Computed values

## Zn$_{2}$Si$_{2}$As$_{3}$Sb (space group C2)
GGA-PBEsol results
remark: without LO-TO splitting
top zone-centre optical mode: 379 cm^-1